First-principles data

rock-salt indium(II) telluride / MS-B86bl / DOS within ~0.4 eV of E$_F$ 0.408 states/eV per atom